First-principles data

Crystal & System & Theory & Remark & Thermochemical threshold energy at 0 K [eV] \\
\hline
electron-induced dipolar dissociation of gaseous (GaI₃)2 to GaI₃⁺ + GaI₃⁻ & - & PBE0-D3(BJ)//ωB97X-D3(BJ) & not checked against measurements & 7.90 \\
CH₃CF⁺ + H + 2e⁻ channel in electron ionization of gaseous CH₃CHF & parent molecule: 1-fluoroethyl radical & CCSD(T)//ωB97X-D3(BJ) & not checked against measurements & 12.74 \\
the gas-phase dissociative electron attachment e⁻ + Ru(CO)4(thf) → Ru(CO)4⁻ + THF & thf: tetrahydrofuran & B2GP-PLYP-D3(BJ)//ωB97X-D3(BJ) & not checked against measurements & -1.26 \\
gas-phase dissociative ionization e⁻ + n-C5H12 → nPr⁺ (rearranged) + C2H5 + 2 e⁻ & parent molecule: pentane & r2SCAN-D4//ωB97X-D3(BJ) & - & 10.55 \\
the gas-phase dissociative ionization e⁻ + CoF → Co⁺ + F + 2 e⁻ & - & r2SCAN-D4//ωB97X-D3(BJ) & not checked against measurements; a ground state's spin is unsure & 12.67 \\
gas-phase dissociative ionization e⁻ + NiCpF → NiCp⁺ + F + 2 e⁻ & - & PBE0-D3(BJ)//ωB97X-D3(BJ) & not checked against measurements & 11.93 \\
gas-phase dissociative ionization e⁻ + SiCl3(NHtBu) → SiCl3 + NHtBu⁺ (rearranged) + 2 e⁻ & - & PBE0-D3(BJ)//ωB97X-D3(BJ) & not checked against measurements & 9.22 \\
the gas-phase dissociative electron attachment e⁻ + MoHF → MoF⁻ + H & - & ωB97M-V//ωB97X-D3(BJ) & not checked against measurements; a ground state's spin is unsure & 1.72 \\
the gas-phase ion-pair formation e⁻ + TaEtCl → TaEt⁺ (rearranged) + Cl⁻ + e⁻ & - & r2SCAN-D4//ωB97X-D3(BJ) & not checked against measurements; a ground state's spin is unsure & 8.16 \\
gas-phase dissociative ionization e⁻ + Mo(NtBu)2(NMe2) → Mo(NtBu)(NMe2)⁺ + NtBu + 2 e⁻ & - & B2GP-PLYP-D3(BJ)//ωB97X-D3(BJ) & not checked against measurements; a ground state's spin is unsure; spin-contaminated & 11.51 \\
gas-phase dissociative ionization e⁻ + tBuSH → StBu⁺ (rearranged) + H + 2 e⁻ & parent molecule: tert-butanethiol & r2SCAN-D4//ωB97X-D3(BJ) & not checked against measurements & 9.85 \\
electron-impact fragmentation of InCl₃ gas into the cation InCl₂⁺ and the atomic anion Cl⁻ & - & CCSD(T)//ωB97X-D3(BJ) & not checked against measurements & 8.27 \\
Zn(O₂CH)⁺ + Cl + 2e⁻ channel in electron ionization of gaseous ZnCl(O₂CH) & - & r2SCAN-D4//ωB97X-D3(BJ) & not checked against measurements & 12.79 \\
gas-phase ion-pair formation e⁻ + ZnMe(NHMe) → ZnMe⁻ + NHMe⁺ (rearranged) + e⁻ & - & r2SCAN-D4//ωB97X-D3(BJ) & not checked against measurements & 8.50 \\
gas-phase ion-pair formation e⁻ + Si(NMe2)2(OEt) → Si(NMe2)(OEt)⁺ + NMe2⁻ + e⁻ & - & r2SCAN-D4//ωB97X-D3(BJ) & not checked against measurements & 9.18 \\
gas-phase dissociative electron attachment e⁻ + ZnEt(SiMe3) → Zn(SiMe3) + C2H5⁻ & - & B2GP-PLYP-D3(BJ)//ωB97X-D3(BJ) & not checked against measurements & 2.96 \\